DFT results

Formula & Space group & Functional & Result \\
\hline
MgZrTi & P4/nmm, tetragonal & r²SCAN & spectral position of the reflectivity minimum 480 nm; dip reflectivity R_dip 60 % \\
BaAu6Sn2 & P4/mmm, tetragonal & r²SCAN & 5p orbital population per Sn atom (occupied states) 3.2; occupied Sn 5p band centre relative to EF -3.32 eV \\